Within DFT-LDA, CuGeF₆ (P1̄) ((001) in-plane biaxial strain of -1.5%) is found to have a largest atomic spin magnetic moment of 0.738 μB.

Within WC, Rb₅CuO₂Te (P4/mmm) (remark: doubtful) is found to have a harmonic mean of the directional hole effective masses of 2.733 m₀.

CsKNb₂O₆ (cesium potassium niobium oxide) (R3m) was studied in r²SCAN, where its heat of formation equals -2.6 eV/atom.

Within GGA-PBEsol, Al₂TaC₃ (aluminum tantalum carbide) (P3̄m1) is found to have a calculated band gap of 0.0 eV.

Within DFT-LDA, Bi3O4Br (P4/mmm) is found to have a harmonic mean of the directional hole effective masses of 2.890 m₀.

the La-Cu-Zn compound LaCu₄Zn₂ (I4/mmm) was studied in GGA-PBEsol, where its volume equals 15 Å^3/atom.

Within HSE06+D3, SiAsS (P1̄) (uniaxial strain ε = +2.4% along [100]) (remark: without LO-TO splitting) is found to have a highest-frequency Γ mode without LO–TO splitting of 556 cm^-1.

Within SevenNet-0+D3(BJ) (machine-learned potential), indium monosulfide (InS) (R3̄m) (under +3% shear between [112̄0] and [0001]) is found to have an elastic strain energy of 0.611 meV atom⁻¹ and a shear stress component of 0.247 GPa.

W₃MoC₄ (tungsten molybdenum carbide) (Amm2) was studied in PET-MAD-S 1.6 (machine-learned potential) (remark: without LO-TO splitting), where its highest-frequency Γ mode without LO–TO splitting equals 732 cm^-1.

Within GGA-PBEsol, titanium nitride (TiN) (P6̄m2) is found to have an electronic density of states near the Fermi level (within about 0.2 eV) of 0.684 states/eV per atom, an average Fermi velocity of 2.751 10⁵ m/s, a spin polarization P close to the Fermi level of 27.92 % and a largest atomic spin magnetic moment of 0.342 μB.

Within r²SCAN, the W-Ni compound WNi₂ (Immm) ((001) in-plane biaxial strain of -2%) is found to have an electronic density of states near the Fermi level (within about 0.2 eV) of 0.553 states/eV per atom, an average Fermi velocity of 4.364 10⁵ m/s, an elastic strain energy of 15.84 meV atom⁻¹ and an average in-plane stress (tensile positive) of -10.67 GPa.

Ag2AlBTe2Se2 (C2) was studied in GGA-PBEsol, where its heat of formation equals -0.2 eV/atom.